Calculated properties

DFT (r2SCAN) predicts that the InGaAs2(001)/TiGe2 interface has an interfacial energy γ of 0.994 J/m2.